Calculated properties

- Y2Ni15Cu2 (space group R-3m): r²SCAN mean energy for a set of vacant lattice sites 1.49 eV
- Zr₆Cu₇Zn₁₆ (space group Fm3̄m), (311) surface: PBEsol surface formation energy 1.8 J m⁻²
- Ti₄ZnN₂ (space group Cmcm), (023) surface: r²SCAN surface formation energy 2.2 J m⁻²
- Ru₅Rh₇ (space group Cmmm): r2SCAN+rVV10 formation enthalpy 0.0 eV atom⁻¹
- Ta₂₄NbW₇ (space group Fmmm): r²SCAN total magnetic moment per atom 0.0 Bohr magnetons per atom
- Ba6Rh (space group Pnma): r²SCAN calculated bandgap energy 0.0 eV
- Ag₂GeO₃ (silver metagermanate) (space group P2₁2₁2₁), Liᵢ defect: the study of a defect (r2SCAN, against HSE06's band edges) E_f(defect) at EF = (EV + EC)/2 for the most favorable chemical potentials 1.02 eV, interstitial E_f at EF = Eg/2 (elemental chemical potential) -2.45 eV
- BaNbMo₂Te₃ (space group P2₁/m): r²SCAN total magnetic moment per atom 0.0 Bohr magnetons per atom
- Sc₅Ge₄ (space group Pnma), (010) surface: PBEsol surface formation energy 1.3 J m⁻²
- B2 TiIr: r2SCAN+rVV10 density 13.42 g/cc, cohesive energy 7.09 eV atom⁻¹, total DOS at the Fermi energy 0.962 per eV per atom
- Ag2HgSnTeS3 (space group Cm), interstitial Zn: the study of a defect (r2SCAN+rVV10, against HSE06's band edges) E_f(defect) at EF = (EV + EC)/2 for the most favorable chemical potentials 1.25 eV, interstitial E_f at EF = Eg/2 (elemental chemical potential) -0.29 eV
- Mg2Rh (space group I4/mmm): r2SCAN+rVV10, for its lowest face surface energy 0.70 J m⁻², work function 3.24 eV
- NaHgAsO4 (space group Cmcm): r²SCAN density 6.24 g/cc, energy above the convex hull of competing phases -24 meV per atom, cohesive energy 3.58 eV atom⁻¹
- Rb₂PdF₅ (space group P4/mmm): r2SCAN+rVV10 shear modulus μ 14 GPa
- ordered Mg₀.₅Hg₀.₅Se (space group Pmn2₁), (010) surface: r²SCAN surface formation energy 0.2 J m⁻²
- Ba₃W₂O₉ (space group R3̄m): r²SCAN ion-clamped dielectric constant (r²SCAN) 4.49